Calculated properties

r2SCAN+SOC predicts that zirconium replacing lanthanum in tetragonal lanthanum ruthenium iron phosphide (LaRuFeP2) (I-4m2) (1 in every 5 substituted) has a D(E) averaged from about 0.4 eV below to about 0.4 eV above EF of 0.527 states/eV per atom. WC predicts that a neutral N interstitial in Ti2NbZn (I4/mmm) (36-atom cell) has a D(E) averaged from about 0.4 eV below to about 0.4 eV above EF of 0.990 states/eV per atom. optB88-vdW predicts that carbon replacing nitrogen (site 1 of 7) in rhombohedral zirconium titanium chromium nitride (Zr2Ti2Cr3N7) (R3m) (with 14.3% carbon) has a D(E) averaged from about 0.4 eV below to about 0.4 eV above EF of 0.417 states/eV per atom, a near-EF spin polarization of 14.16 %, a M_tot per cell of 6.787 μ_B and a largest single-site spin moment (m_max) of 2.487 μ_B. LDA+SOC gives palladium replacing ruthenium in tetragonal Ti-W-Ru compound Ti2WRu (P4/mmm) (with 25% palladium) a D(E) averaged from about 0.4 eV below to about 0.4 eV above EF of 0.756 states/eV per atom. HSE06+D3(BJ) predicts that phosphorus replacing tellurium (site 2 of 2) in monoclinic Pt2SSe2Te (Pm) (1 in every 4 substituted) has a D(E) averaged from about 0.4 eV below to about 0.4 eV above EF of 0.129 states/eV per atom. DFT-PBEsol predicts that lithium replacing platinum in L1₁-ordered PtCu (1 in every 16 substituted) has a D(E) averaged from about 0.4 eV below to about 0.4 eV above EF of 0.515 states/eV per atom. DFT (LDA) gives Ni substituting for Rh (4-fold site) in Mg2Rh5AlB2 (P4/mbm) (5% Ni) a D(E) averaged from about 0.4 eV below to about 0.4 eV above EF of 0.283 states/eV per atom. DFT-r2SCAN predicts that trigonal SrCoSeO6 (P312) (remark: doubtful: the run may have ended in a false, metastable or unconverged electronic or spin state) has a D(E) averaged from about 0.4 eV below to about 0.4 eV above EF of 0.313 states/eV per atom, a near-EF spin polarization of -95.01 % and a largest single-site spin moment (m_max) of 0.656 μ_B. MVS gives orthorhombic WP2 a D(E) averaged from about 0.4 eV below to about 0.4 eV above EF of 0.164 states/eV per atom. DFT-PBEsol gives VIr5 (Amm2) a D(E) averaged from about 0.4 eV below to about 0.4 eV above EF of 0.862 states/eV per atom. DFT (LDA) gives ZrCu4Al (F-43m) a D(E) averaged from about 0.4 eV below to about 0.4 eV above EF of 0.571 states/eV per atom. DFT-HSE06 predicts that monoclinic Pt4Ag2Se7S (C2) (dopants close together) has a D(E) averaged from about 0.4 eV below to about 0.4 eV above EF of 0.421 states/eV per atom.